Q: What does r²SCAN give for Sc3TiN4 (P2/c) (on the lattice of Sc3CrN4)?
A: The N(E) within ~0.4 eV of E_F is 0.213 states/eV per atom.

Q: What does HSE give for TaNb7N4 (P3m1)?
A: The N(E) within ~0.4 eV of E_F is 0.340 states/eV per atom.